Computed values

Calculations on rhombohedral Pb2SbBr (space group R-3m, no. 166) with HSE06 hybrid DFT (remark: without spin-orbit coupling) yield a calculated band gap of 0.09 eV. Calculations on Pt4Si (space group Pmma) with r2SCAN meta-GGA (remark: the magnetic order is undecided) yield a highest magnetic moment on any atom of 0.31 μB, a μ_0M of 0.03 T, an abs(P(E_F)) of 3 % and a FM stabilisation energy against the most favourable competing order of 1 meV per magnetic atom. With r2SCAN meta-GGA, we obtain for monoclinic Hf2Se5 (space group P21/m, no. 11) a calculated smallest valence-to-conduction band separation at the same k-point of 1.11 eV. With r2SCAN meta-GGA, we obtain for Ga2V3S6 (space group P-3m1) a formation energy from the elements of -1.10 eV atom⁻¹. With r2SCAN+U, we obtain for triclinic Mo16YO44 (space group P1, no. 1) a rigidity modulus of 27 GPa and a Young's modulus (Y) of 65 GPa. With r2SCAN+U, we obtain for Mn2MoO4 (space group Fd-3m) a net magnetization of 1.14 μB per atom. Calculations on BaIr5B3 (space group P4/nbm) with r2SCAN meta-GGA yield a volumetric mass density of 13.23 g/cm³, a decomposition energy ΔE_d (compound minus competing phases) of 270 meV per atom, a cohesive energy per atom of 6.39 eV atom⁻¹ and a DOS at the Fermi level of 0.58 per eV per atom. Calculations on monoclinic Ru3Se5F2 (space group P21, no. 4) with r2SCAN+rVV10 yield a volumetric mass density of 6.99 g/cm³, a decomposition energy ΔE_d (compound minus competing phases) of 54 meV per atom and a cohesive energy per atom of 4.38 eV atom⁻¹. Calculations on the tetragonal Ga4Cr2Lu (101) surface (space group I4/mmm, no. 139) with r2SCAN meta-GGA yield a surface formation energy of 0.98 J/m². With r2SCAN meta-GGA, we obtain for the rhombohedral CuMnP (0001) surface (space group R-3m, no. 166) a surface formation energy of 0.55 J/m². Calculations on cubic Ga5Ni6Mg2 (space group Pm-3, no. 200) with r2SCAN meta-GGA yield a net magnetization of 0.00 μB per atom. Calculations on triclinic ZrC2O6 (space group P-1, no. 2) with r2SCAN+rVV10 yield a volumetric mass density of 3.16 g/cm³, a decomposition energy ΔE_d (compound minus competing phases) of 38 meV per atom and a cohesive energy per atom of 6.43 eV atom⁻¹. Calculations on Ir2Si3 (space group C2/c) with r2SCAN meta-GGA yield a volumetric mass density of 10.69 g/cm³, a decomposition energy ΔE_d (compound minus competing phases) of 105 meV per atom, a cohesive energy per atom of 6.23 eV atom⁻¹ and a DOS at the Fermi level of 0.23 per eV per atom. With r2SCAN meta-GGA, we obtain for PtAu2MoO6 (space group Pca21) (no spin) a calculated smallest valence-to-conduction band separation at the same k-point of 0.70 eV. Calculations on monoclinic Mo2Si2O7 (space group C2/m, no. 12) (double counting: following, bands: r2scan, kelvin: 600) with r2SCAN+DMFT at 600 K yield a magnetic-ion character at the poorer band edge in DMFT, set to 0 if gapless or if a wide band determines the gap of 85 %. With r2SCAN+U+rVV10, we obtain for orthorhombic V3BiO6 (space group P212121, no. 19) a volumetric mass density of 6.72 g/cm³ and a decomposition energy ΔE_d (compound minus competing phases) of 32 meV per atom.